transition state of the gas-phase protolysis Pt(MeCp)(CH3)3 + (CH3)3CNH2 → Pt((CH3)3CNH)(MeCp)(CH3)2 + CH4, S = 0 pathway | ωB97X-D3(BJ) | H-C distance (forming bond): 1.36 angstrom | Mayer bond order of the incipient H···C bond: 0.53
reaction Zr(CH3)Cp2Cl* + H* → ZrCp2Cl* + CH4* on Al-terminated D023-ZrAl3(110) | harmonic transition-state theory on r2SCAN+rVV10//rev-vdW-DF2 (remark: the same calculation in rev-vdW-DF2 missed its lab check on barriers; a lower minimum lies just before the saddle) | common logarithm of the rate constant of the forward reaction in s⁻¹ per site, at 200 °C and unit coverages: 4.1 | common logarithm of the rate constant of the forward reaction in s⁻¹ per site, at 300 °C and unit coverages: 5.5 | common logarithm of the rate constant of the forward reaction in s⁻¹ per site, at 400 °C and unit coverages: 6.5
amorphous oxide with a metal composition of In:Ga:Zn = 1:1:4, In atom (bonded to 4 O; 2.75 Å from the defect) at interstitial H (charge +1; as a hydroxyl; nearest metals Zn at 2.4 Å, Ga at 2.4 Å, Zn at 2.6 Å, In at 2.7 Å and Ga at 3.3 Å) | LAK on r2SCAN geometries (remark: such values missed their lab check, which had only other elements; a learned potential made the glass; includes a lasting rearrangement of the glass) | ¹¹⁵In nuclear quadrupole coupling constant (C_Q): 209 MHz
amorphous ternary oxide containing gallium and zinc in a mole ratio of 1 to 2, Ga atom (neighbours O at 1.83, 1.86, 2.00 and 2.19 Å; H at 1.67 Å; nearest metal Ga at 2.96 Å; 1.67 Å from the defect) at an O vacancy holding one H (charge 0; as H on metal; the missing O was bonded to 2 Ga and 1 Zn; nearest metals Zn at 1.7 Å, Ga at 2.1 Å, Ga at 2.1 Å, Ga at 3.4 Å and Zn at 3.4 Å) | r2SCAN (remark: a learned potential made the glass; it may ionize in a larger cell; this form is never the stable one in HSE06) | s-orbital spin population in the atom's PAW sphere: 0.020 electrons | p contribution to the atom's net spin in its projector augmented-wave (PAW) sphere: 0.028 electrons | d-projected spin population within the atomic PAW sphere: 0.004 electrons